Calculated properties

HSE06@PBE gives the (010) surface of GaAl2P2As in Imm2 (9.8 Å film) a calculated band gap of 1.58 eV.